Simulation summary

- In2Ga2PAs3 (R3m): DFT-PBEsol cell volume per atom 24.7 Å^3/atom
- Ta2Nb3MoC6 (P3m1), -1% biaxial strain in the (11-20) plane: DFT-PBEsol a 3.115 Å, length of lattice vector c 15.15 Å, D_calc 10.47 g/cm³, mean nearest-neighbour distance 2.185 Å, shortest Ta–neighbor distance in the first coordination shell 2.180 Å, largest Ta–ligand distance in the first coordination shell 2.210 Å